First-principles data

formula  space group  case  theory  remark  result
layered lithium niobite  -  +2.4% (11-20) biaxial strain, out-of-plane dimension fixed  PBEsol  -  calculated energy gap 1.47 eV
CoPdGe2Si2  R-3m  -  HSE06  -  electronic density of states near the Fermi level (within about 0.2 eV) 0.184 states/eV per atom
GaBP2  P3m1  uniaxially strained by +1% along [1-100]  M06-SX  -  calculated energy gap 1.03 eV
Ta2VCo3  R-3m  -  PBEsol  -  electronic density of states near the Fermi level (within about 0.4 eV) 1.083 states/eV per atom; Voigt–Reuss–Hill shear modulus 127.6 GPa; VRH Young's modulus 329.1 GPa; elastic modulus C11 456.8 GPa; elastic modulus C12 138.5 GPa; elastic modulus C13 175.9 GPa
ZrSnSe3Te  P3m1  on the lattice of ZrTiSe3Te  rVV10  without LO-TO splitting  ω_max(Γ) 252 cm⁻¹
L12 ZrRh3  -  -  HSE03  -  calculated energy gap 0.00 eV
infinite-layer SrCuO2  P4/mmm  +2.4% uniaxial strain along [110]  PBEsol  -  electronic density of states near the Fermi level (within about 0.2 eV) 0.183 states/eV per atom; mean magnitude of the group velocity on the Fermi surface 6.621 10⁵ m/s; direction-averaged Drude plasma frequency 4.080 eV; (ρλ)_avg over directions 20.24 10⁻¹⁶ Ω m²; strain energy 5.801 meV per atom; tension-positive uniaxial stress 5.978 GPa
Si3C  Imm2  -  LDA  -  cell volume per atom 14.4 Å³ per atom